Q: What does GGA-PBE give for a W_Ta center (site 1 of 3) in Ta3MoS6 (space group #146) (dopant: W, 8.33%)?
A: The density of states N(E) averaged over approximately EF ± 0.4 eV is 0.516 states/eV per atom.